{"formula": "F-substituted a-Al2O3 (initially bare, 0.9 O nm⁻² replaced, 2 F for each)", "case": "surface unit cell of 1.11 nm²", "xc": "r²SCAN+rVV10", "remark": "a rebuilt layer, which a real surface needn't reach; one patch of a glass that a learned potential made; the slab may be too thin", "initial mean Bader charge of surface Al later bonded to 1 added F [e]": 2.58, "mean net atomic charge (Bader) after modification, surface Al with 1 added F neighbours [e]": 2.60, "starting mean length of the surviving Al–O back bonds at surface Al to which 1 added F will be bonded [Å]": 1.844, "average length of the unbroken Al–O back bonds after surface modification, for surface Al atoms with 1 added F attached [Å]": 1.823}
{"formula": "solid Ti2(OiPr)6Cl2", "case": "molecular solid, space group P43212, 4 formula units in the primitive cell", "xc": "r²SCAN+rVV10//rev-vdW-DF2", "remark": "the same calculation in rev-vdW-DF2 missed its lab check on differences between like compounds; melting and decomposition are ignored; a very soft mode may overstate the entropy and pressure", "log10 VP (Pa, 0 °C)": -3.5, "log10 VP (Pa, 25 °C)": -1.5, "log10 VP (Pa, 50 °C)": 0.1, "log10 VP (Pa, 100 °C)": 2.7, "equilibrium sublimation temperature at p = 1 Torr [K]": 361}